Simulation summary

## NiSi2 (space group Fm-3m), free-standing 1.86 nm thick (111) film, 18 atomic layers, both faces Si-terminated and cut 0.78 Å above the next Ni layer, 300 K, current along [1-21]
PBEsol on rescaled r2SCAN geometries results
remark: not checked against measurements
conductivity relative to bulk at the same constant relaxation time: 0.585